Computed values

crystal & space group & case & experimental value & theory & remark & result \\
\hline
tetragonal AgInO$_{4}$Sn & I$\bar{4}$ & - & - & r²SCAN & - & V/N 18 Å^3/atom \\
AlBNP & Pmm2 & -1% biaxial strain in the (010) plane & - & GGA-PBEsol & without LO-TO splitting & top zone-centre optical mode 811 cm-1 \\
fergusonite lutetium tantalate & C2/c & - & - & HSEsol & - & computed E$_{gap}$ 5.6 eV \\
AgSb3 & R-3m & - & - & HSE & - & mean density of states in a window of roughly ±0.2 eV centred on E$_{F}$ 0.446 states/eV per atom; Fermi velocity averaged over the Fermi surface 11.10 10⁵ m/s \\
tetragonal BaCuLaO$_{4}$ & I4mm & (001) plane strained biaxially by +2% & - & PBEsol+DMFT & - & largest paramagnetic-state d-shell local moment at long times 0.157 μ_B; maximum equal-time d-shell moment 0.938 μ_B; mass enhancement factor 1.368 \\
sphalerite zinc selenide & - & -1.5% [001] uniaxial strain & unstrained ZnSe (F-43m): refractive index 2.42 (infrared); unstrained ZnSe (cubic, F-43m): electronic permittivity 5.9 & r²SCAN & - & lowest q = 0 optical phonon frequency ν$_{opt}$ (minus sign if imaginary) 204.7 cm-1; mean clamped-ion dielectric constant 6.406; zero-frequency electronic refractive index (directional average) 2.531 \\
monoclinic MoNbW$_{4}$ & C2/m & +1.5% [010] uniaxial strain & - & GGA-PBEsol & - & lowest q = 0 optical phonon frequency ν$_{opt}$ (minus sign if imaginary) 152.5 cm-1 \\
cubic AlN$_{3}$Zr$_{4}$ & Pm$\bar{3}$m & - & - & r²SCAN & - & lowest q = 0 optical phonon frequency ν$_{opt}$ (minus sign if imaginary) 115.2 cm-1 \\
tetragonal Cl$_{4}$F$_{2}$K$_{2}$Mn & I4/mmm & - & - & HSE & - & computed E$_{gap}$ 2.0 eV \\
Ba2SrSc & P4mm & - & - & optB88-vdW & - & mean density of states in a window of roughly ±0.2 eV centred on E$_{F}$ 1.357 states/eV per atom; Fermi velocity averaged over the Fermi surface 1.985 10⁵ m/s; G$_{VRH}$ 8.90 GPa; modulus of elasticity (Hill average) 21.90 GPa; C$_{11}$ 25.69 GPa; C$_{12}$ 6.08 GPa \\
orthorhombic AlCdInSc & Pmmm & - & - & GGA-PBEsol & - & bulk modulus B 78 GPa \\
rhombohedral Ag$_{3}$S$_{3}$SeV & R3m & - & - & vdW-DF3-opt1 & - & computed E$_{gap}$ 0.7 eV \\